First-principles data

[GFN1-xTB (tight binding)] face-centered cubic ruthenium, -1% isotropic strain within the (111) plane: E_strain = 4.190 meV atom⁻¹, average in-plane stress (σ_xx + σ_yy)/2 (tensile > 0) = -5.627 GPa